| crystal | symmetry | theory | V/N [Å3/atom] |
|---|---|---|---|
| B5N2P2As | Cm, #8 | BEEF-vdW | 9.7 |